MoTeO6 (space group #14) | r²SCANh | net spin moment 0.0 μB/atom
Nb13N16 (space group #223) | r2SCAN | net spin moment 0.0 μB/atom
Sr2MgN2 (space group #139) | r²SCAN+rVV10 | net spin moment 0.0 μB/atom
CdTe2 (space group #205) | r²SCAN+rVV10 | net spin moment 0.0 μB/atom
Ag6SnF12 (space group R-3) | r2SCAN (remark: the magnetic order is undecided) | net spin moment 0.1 μB/atom
Sc4Zr8N15 (space group #12) | r2SCAN | net spin moment 0.0 μB/atom
Sr3Al2As4 (space group #15) | r2SCAN | net spin moment 0.0 μB/atom
ordered Ba1.5Sr0.5C3 (space group #2) | r²SCAN+rVV10 | net spin moment 0.0 μB/atom
Ni10Co5OsTe32 (space group C2/m) | r2SCAN | net spin moment 0.0 μB/atom
Ti4Co2Ge3 (space group #38) | r2SCAN | net spin moment 0.0 μB/atom
AgCu2PtO4 (space group #58) | r2SCAN | net spin moment 0.0 μB/atom
YZr5N8 (space group #82) | r2SCAN | net spin moment 0.0 μB/atom
Hf2Zr3TaC3N3 (space group #10) | PBEsol | net spin moment 0.0 μB/atom
Hf3AuGa (space group #31) | r2SCAN | net spin moment 0.0 μB/atom
Nb2Mo2O11 (space group #31) | r2SCAN | net spin moment 0.0 μB/atom
MgAl2Se2S2 (space group #166) | HSE06+D3 | net spin moment 0.0 μB/atom
Mn2Os3Si (space group #63) | r2SCAN | net spin moment 1.0 μB/atom
Ni6Sn5 (space group #15) | r2SCAN | net spin moment 0.0 μB/atom
Na2B5C2N3 (space group #5) | r2SCAN | net spin moment 0.0 μB/atom
PdMoO4 (space group #15) | r²SCAN+U | net spin moment 0.0 μB/atom
PdCu5Sb3 (space group Pmmn) | LDA | net spin moment 0.0 μB/atom
NaBaZnAlSe4 (space group P4/nbm) | r²SCAN+rVV10 | net spin moment 0.0 μB/atom
NaGdAg8Cd2Sn4Se8S8 (space group #5) | r²SCAN+rVV10 (remark: the magnetic order is undecided) | net spin moment 0.2 μB/atom
Os4ZnAl6Ge (space group #3) | r2SCAN | net spin moment 0.0 μB/atom
KMg3AlGe3O10(OH)F (space group #1) | r2SCAN | net spin moment 0.0 μB/atom
CrTiN2 (space group #166) | r2SCAN | net spin moment 0.5 μB/atom
Ca2HfO4 (space group #55) | r2SCAN | net spin moment 0.0 μB/atom
Zn16GaGe15N32 (space group #1) | r2SCAN | net spin moment 0.0 μB/atom
LaFe7O12 (space group #204) | r²SCAN+U | net spin moment 0.0 μB/atom
AuAl3As2Te2 (space group #115) | r²SCAN+rVV10 | net spin moment 0.0 μB/atom
FeSi5(P2O7)6 (space group #2) | r2SCAN (remark: the magnetic order is undecided) | net spin moment 0.1 μB/atom
IrPt6Ge (space group #225) | r2SCAN | net spin moment 0.0 μB/atom